Calculated properties

| Crystal | Space group | Functional | Mean atomic volume [Å³/atom] |
|---|---|---|---|
| SnGeO4 | Pmn21 | rigid-ion Morse (force field) | 10.6 |